Calculated properties

[DFT (r2SCAN)] GeRuO₄ (Cmmm): G-modulus = 132 GPa, tensile modulus = 340 GPa
[DFT (r2SCAN)] GaTaMn₂ (Fm-3m): formation energy = -0.15 eV per atom
[r²SCAN+rVV10] W₇PtF₄₈ (Pm) (remark: the magnetic order is undecided): largest site-resolved magnetic moment = 0.69 μB, magnetisation μ0M = 0.03 T
[DFT (r2SCAN)] La3TaSe3S4 (P63): bulk modulus K = 53 GPa